Computed values

Calculations on Al2Zn2MgBa [P-3m1] with PBEsol yield a DOS within ~0.2 eV of EF of 0.441 states/eV per atom, a G_Hill of 30.13 GPa, an E_Hill of 75.22 GPa, a C11 of 103.1 GPa, a C12 of 34.21 GPa and a C13 of 24.91 GPa.